DFT-r2SCAN gives MgSc3Fe2 (space group No. 123) (remark: doubtful: a missing or small moment may come from starting with too little spin, or none) a formation energy from the elements of 0.05 eV per atom.
TM gives CdZn4SeTe4 (space group No. 160) (remark: doubtful: it includes the strain energy of another functional's geometry) a formation energy from the elements of -0.36 eV per atom.
PET-OMat-S (machine-learned potential) gives GaAlNP (space group Pmn21) a formation energy from the elements of -0.46 eV per atom.
SevenNet-0 (machine-learned potential) gives Hf3Ti2S5Se5 (space group No. 8) (remark: doubtful: it includes the strain energy of another functional's geometry) a formation energy from the elements of -1.35 eV per atom.
BEEF-vdW gives WRu5Si4 (space group No. 123) a formation energy from the elements of -0.52 eV per atom.
In the lab, AuCu3 (L12, Pm-3m) shows a formation enthalpy of -26.8 kJ/mol. PET-OMat-S (machine-learned potential) gives AuCu3 (space group No. 47) a formation energy from the elements of -0.03 eV per atom.
DFT-PBEsol gives KLi2F3 (space group No. 139) a formation energy from the elements of -2.86 eV per atom.
DFT-PBEsol gives PtIn5 (space group No. 11) a formation energy from the elements of -0.19 eV per atom.
DFT-HSE06 gives Sc5GeSe2S3 (space group No. 12) a formation energy from the elements of -1.86 eV per atom.
MACE-MPA-0+D3(BJ) (machine-learned potential) gives Ga12Sn3Sb6Te2S (space group No. 42) a formation energy from the elements of -0.11 eV per atom.
DFT-HSE06 gives In4AsSb3 (space group No. 12) (remark: doubtful: it includes the strain energy of another functional's geometry) a formation energy from the elements of -0.02 eV per atom.
DFT-PBEsol gives Cs2Al2P2S (space group C2/m) a formation energy from the elements of -0.82 eV per atom.